VZnAgS<sub>4</sub> [I-4, #82] was studied in r2SCAN, where its mean electron mass equals 0.52 electron masses.
Within vdW-DF2, chalcopyrite ZnSiP2 [I-42d] (-3% uniaxial strain along [110]) is found to have a volume of 20.1 Å³ per atom.
ZnIr<sub>3</sub>Y<sub>2</sub> [R-3m, #166] was studied in PBEsol, where its resistivity at 300 K equals 55.2 μΩ cm.
Within HSE06, SnBe<sub>2</sub>GeAs<sub>4</sub> [I-4, #82] (-1% biaxial strain parallel to (001)) is found to have a lattice constant a of 5.445 Å, a lattice constant c of 11.14 Å, a density of 5.117 g/cm³, a mean distance to the nearest neighbour of 2.315 Å, a shortest distance from Sn to its first shell of neighbours of 2.581 Å and a longest distance from Sn to its first shell of neighbours of 2.581 Å.
Within r2SCAN+D3(BJ)-ATM, PtHfSr<sub>2</sub>O<sub>6</sub> [C2/m, #12] (+1.5% biaxial strain parallel to (001)) is found to have a theoretical band gap of 2.13 eV.
Within PET-OMAD-S (machine-learned potential), IrAgCu2 [Pmm2] is found to have a bulk modulus of 185 GPa.
Within PBEsol, Al<sub>4</sub>Ga<sub>2</sub>PdLa [P4/mmm, #123] is found to have a density of states within about 0.2 eV of the Fermi level of 0.235 states/eV per atom, a shear modulus (Hill average) of 53.92 GPa, a Young's modulus (Hill average) of 136.2 GPa, an elastic constant C11 of 173.2 GPa, an elastic constant C12 of 39.29 GPa and an elastic constant C13 of 68.96 GPa.
Within LDA, PdPtAg<sub>2</sub> [P4/mmm, #123] is found to have a density of states within about 0.2 eV of the Fermi level of 0.584 states/eV per atom and a mean Fermi velocity of 5.764 10⁵ m/s.